TlRb2SbO4 in Imm2
functional: mBEEF
remark: doubtful
hole eff. mass (directional harmonic avg.): 1.425 m0